DFT results

formula & symmetry & system & theory & quadrupole coupling eQVzz/h of ²⁷Al [MHz] & field-gradient asymmetry η & net spin on the atom (in its Voronoi cell) [electrons] & net s spin on the atom (in its PAW sphere) [electrons] & net p spin on the atom (in its PAW sphere) [electrons] & net d spin on the atom (in its PAW sphere) [electrons] \\
\hline
α-Al2O3 & R-3c & vacancy of Al next to interstitial H, charge -1, spin 1/2, about C1 symmetry, nucleus: Al with 6 O at 1.85 to 1.97 Å, 3.99 Å from the atom with the most spin & DFT-HSE06 & 2.72 & 0.63 & 0.006 & 0.001 & 0.003 & 0.002 \\